First-principles data

With optB88-vdW//rev-vdW-DF2, we obtain for splitting of COOH* into co-products CO* and OH* on the (10-11) face of ruthenium (remark: the same calculation in rev-vdW-DF2 missed its lab check) an activation energy (Ea) relative to the adsorbed reactant state of 0.47 eV.